C6H9BrN4O in P-1 was studied in r²SCAN+rVV10 shifted to the HSE06 gap, where its refractive index at 589 nm normal to the bc plane equals 1.55, its 589 nm refractive index for polarization 45° off the c-axis equals 1.83 and its refractive index at 589 nm for light polarized at 23° to b equals 1.92. Within r²SCAN+rVV10 shifted to the HSE06 gap, C13H17NOS in P-1 is found to have a refractive index at 589 nm for light polarized at 33° to b of 1.72, a 589 nm refractive index for polarization 45° off the c-axis of 1.77 and a 589 nm refractive index along an indicatrix axis inclined at 35° to a of 1.88. C4H8MnN2O6 in C2/c was studied in r²SCAN+U+rVV10 shifted to the HSE06 gap, where its 589 nm refractive index along an indicatrix axis inclined at 20° to a equals 1.47, its refractive index n along [010] at λ = 589 nm equals 1.64 and its 589 nm refractive index for polarization 45° off the c-axis equals 1.71. lead(II) hexanoate (C12H22O4Pb) in P-1 was studied in r²SCAN shifted to the HSE06 gap + spin-orbit coupling, where its 589 nm refractive index along an indicatrix axis inclined at 34° to a equals 1.66, its refractive index at 589 nm for light polarized at 38° to b equals 1.67 and its 589 nm refractive index for polarization 43° off the c-axis equals 1.70. Within r²SCAN+rVV10 shifted to the HSE06 gap, PuH2I3 in P-1 is found to have a 589 nm refractive index for polarization 39° off the c-axis of 1.89, a refractive index at 589 nm for light polarized at 48° to b of 1.91 and a 589 nm refractive index along an indicatrix axis inclined at 3° to a of 2.14. Cs3Bi2NpSe6 in C2/m was studied in r²SCAN+rVV10 shifted to the HSE06 gap, where its refractive index at 589 nm normal to the ab plane equals 2.65, its a-axis refractive index at 589 nm equals 2.87 and its refractive index n along [010] at λ = 589 nm equals 2.87. KCdVCl6 in Cc was studied in r²SCAN+U+rVV10 shifted to the HSE06 gap, where its 589 nm refractive index for polarization 4° off the c-axis equals 1.76, its refractive index at 589 nm for light polarized at 10° to b equals 1.79 and its 589 nm refractive index along an indicatrix axis inclined at 11° to a equals 1.79. Within r²SCAN+U shifted to the HSE06 gap, MnV2O4 in P2_1/c is found to have a 589 nm refractive index along an indicatrix axis inclined at 30° to a of 2.28, a refractive index n along [010] at λ = 589 nm of 2.35 and a 589 nm refractive index for polarization 16° off the c-axis of 2.45. Within r²SCAN+rVV10 shifted to the HSE06 gap, HgSiSe3 in P-1 is found to have a 589 nm refractive index for polarization 51° off the c-axis of 2.55, a 589 nm refractive index for polarization 45° off the c-axis of 2.83 and a 589 nm refractive index along an indicatrix axis inclined at 31° to a of 3.01. Within r²SCAN shifted to the HSE06 gap, Rb3PbIn3O8 in R-3m is found to have a refractive index perpendicular to the c axis at 589 nm of 1.99 and a refractive index n_c at 589 nm of 1.88. Within r²SCAN shifted to the HSE06 gap, Zn3V2TeO10 in P2_1/c is found to have a refractive index n_c at 589 nm of 1.99, a refractive index n along [010] at λ = 589 nm of 2.12 and a refractive index at 589 nm normal to the bc plane of 2.13. CsPaOS2 in P2_1/m was studied in r²SCAN+rVV10 shifted to the HSE06 gap, where its 589 nm refractive index along an indicatrix axis inclined at 24° to a equals 2.02, its 589 nm refractive index for polarization 40° off the c-axis equals 2.16 and its refractive index n along [010] at λ = 589 nm equals 2.32.